Calculated properties

## SnGe (P-3m1, No. 164)
SevenNet-0 (machine-learned potential) results
volume: 30.1 Å³ per atom

## PdAu₄In (P-1, No. 2)
SevenNet-l3i5 (machine-learned potential) results
volume: 18.1 Å³ per atom

## MoNi2 (Fd-3m)
HSE06 results
remark: doubtful: a missing or small moment may come from starting with too little spin, or none
volume: 11.8 Å³ per atom

## GeSiO₄ (Cmmm, No. 65), at 8 GPa
PBEsol results
volume: 8.4 Å³ per atom

## Zr₃Ag₃Cu₂ (P-62m, No. 189)
PBEsol results
volume: 17.7 Å³ per atom

## TiTaMoAl (F-43m, No. 216)
HSE06 results
volume: 16.1 Å³ per atom

## Mg2SeTe (R3m)
HSE12 results
volume: 29.6 Å³ per atom

## CsZnAs (Cmcm, No. 63)
r2SCAN results
volume: 30.8 Å³ per atom

## SrLi2SiTe4 (I-42m)
r2SCAN results
volume: 30.3 Å³ per atom

## BiSbSe2Te (P21/m), at 2 GPa
r²SCAN+D3(BJ) results
volume: 28.5 Å³ per atom

## TaPd₂Al (P4/mmm, No. 123), +2% biaxial strain in the (001) plane
MS0 results
volume: 15.0 Å³ per atom

## LaSiAl (P63/mmc)
r2SCAN results
volume: 23.1 Å³ per atom

## Cu2Bi2O2SSe (P4mm), +2.4% uniaxial strain along [001]
HSE06+D3(BJ) results
volume: 16.0 Å³ per atom

## NiPd₂Sn (P4/mmm, No. 123)
LDA results
volume: 14.3 Å³ per atom

## Sr2AuCoSi2 (P-4m2)
PBEsol results
remark: not the ground state
volume: 22.6 Å³ per atom

## CaHfSb (P4/nmm, No. 129)
PET-OMat-S (machine-learned potential) results
volume: 26.4 Å³ per atom